{"compound": "Al2Si2O7", "space_group": "C2/c", "method": "DFT-r2SCAN", "calculated least direct gap [eV]": 6.07}
{"compound": "CuCdAlTe3", "space_group": "Cm", "method": "HSE06+D3", "calculated least direct gap [eV]": 1.65, "calculated band gap with spin-orbit coupling [eV]": 1.49, "density [g/cm³]": 5.69, "energy above competing phases [meV/atom]": 18}